Computed values

We ran sX-LDA on Ba2LuBiO6 (space group Fm-3m) (remark: doubtful: it includes the strain energy of another functional's geometry) and found that its E − E(R3̄) is 7.14 meV/atom.